Calculated properties

NH2O⁻ attack on GeH3-H in water leading to Ge–H cleavage, direct mechanism with no adduct intermediate, 3 additional explicit waters, etchant concentration 1 mol/L
functional: ωB97M-V/SMD//B3LYP-D4
remark: this method missed its lab check; a lower path may exist; ωB97M-V's barriers for Ge and SiGe are far above those from measured etch rates
electronic part (gas phase) of the Gibbs activation barrier at 25 °C: 111.3 kJ mol⁻¹
implicit solvation contribution to the free energy barrier at 25 °C: -23.2 kJ mol⁻¹
ZPE contribution to ΔG‡ at 25 °C: -8.9 kJ mol⁻¹
thermal enthalpy contribution to the Gibbs free energy of activation at 25 °C: 1.9 kJ mol⁻¹
entropy term (-TΔS) of the free energy barrier at 25 °C: 35.9 kJ mol⁻¹

aqueous-phase oxidation by H2O2 of the Si-H bond in silicon modeled as a SiH(SiH3)2-H cluster, stepwise oxidative pathway, 1 M etchant, 6 added explicit waters
functional: ωB97M-V/SMD//B3LYP-D4
remark: this method missed its lab check
electronic part (gas phase) of the Gibbs activation barrier at 25 °C: 87.0 kJ mol⁻¹
implicit solvation contribution to the free energy barrier at 25 °C: 7.9 kJ mol⁻¹
ZPE contribution to ΔG‡ at 25 °C: -0.9 kJ mol⁻¹
thermal enthalpy contribution to the Gibbs free energy of activation at 25 °C: -0.2 kJ mol⁻¹
entropy term (-TΔS) of the free energy barrier at 25 °C: 51.7 kJ mol⁻¹